DFT results

## Zr2Co3Pt (R-3m)
DFT-r2SCAN results
EFG V_zz (Pt): -21.5 ×10²¹ V/m²
(V_xx − V_yy)/V_zz at the Pt site: 0.00

## orthorhombic TiPd4Pt (Cmmm)
DFT-r2SCAN results
EFG V_zz (Pt): -16.8 ×10²¹ V/m²
(V_xx − V_yy)/V_zz at the Pt site: 0.33

## tetragonal Mn2NiIr (I-4m2)
DFT-r2SCAN results
EFG V_zz (Ir): -5.03 ×10²¹ V/m²
(V_xx − V_yy)/V_zz at the Ir site: 0.43

## triclinic C5H6AuCl2N11 (P-1)
r2SCAN+rVV10 results
EFG V_zz (Au): 25.2 ×10²¹ V/m²
(V_xx − V_yy)/V_zz at the Au site: 0.99
magnitude of the Au quadrupole coupling constant: 333 MHz
Au NQR frequency ν_NQR (highest line): 192 MHz

## monoclinic Ni5Ir (Cm)
DFT-r2SCAN results
EFG V_zz (Ir): -7.42 ×10²¹ V/m²
(V_xx − V_yy)/V_zz at the Ir site: 0.06
magnitude of the Ir quadrupole coupling constant: 146 MHz
Ir NQR frequency ν_NQR (highest line): 73.2 MHz

## tetragonal NaGaPo2 (I4/mcm)
r2SCAN+rVV10 results
EFG V_zz (Ga): -0.30 ×10²¹ V/m²

## monoclinic Ag5AuF6 (C2/m)
DFT-r2SCAN results
EFG V_zz (Au): -14.0 ×10²¹ V/m²
(V_xx − V_yy)/V_zz at the Au site: 0.23
magnitude of the Au quadrupole coupling constant: 186 MHz
Au NQR frequency ν_NQR (highest line): 93.7 MHz

## tetragonal RhIr2Ga3 (P4/mmm)
DFT-r2SCAN results
EFG V_zz (Ir): -1.08 ×10²¹ V/m²
(V_xx − V_yy)/V_zz at the Ir site: 0.00
magnitude of the Ir quadrupole coupling constant: 21.3 MHz
Ir NQR frequency ν_NQR (highest line): 10.7 MHz

## rhombohedral CaPt6Ga12 (R-3m)
DFT-r2SCAN results
EFG V_zz (Pt): -5.01 ×10²¹ V/m²
(V_xx − V_yy)/V_zz at the Pt site: 0.43

## rhombohedral Ni2AuGe4 (R-3m)
DFT-r2SCAN results
EFG V_zz (Au): -24.7 ×10²¹ V/m²
(V_xx − V_yy)/V_zz at the Au site: 0.00
magnitude of the Au quadrupole coupling constant: 327 MHz
Au NQR frequency ν_NQR (highest line): 163 MHz

## La2MgPt6B (R-3m)
DFT-r2SCAN results
EFG V_zz (Pt): -24.0 ×10²¹ V/m²
(V_xx − V_yy)/V_zz at the Pt site: 0.20

## tetragonal CaLa4Zn (P4/mmm)
DFT-r2SCAN results
EFG V_zz (Ca): -0.74 ×10²¹ V/m²
(V_xx − V_yy)/V_zz at the Ca site: 0.73
magnitude of the Ca quadrupole coupling constant: 0.726 MHz
Ca NQR frequency ν_NQR (highest line): 0.147 MHz
EFG V_zz (Zn): -1.55 ×10²¹ V/m²
(V_xx − V_yy)/V_zz at the Zn site: 0.36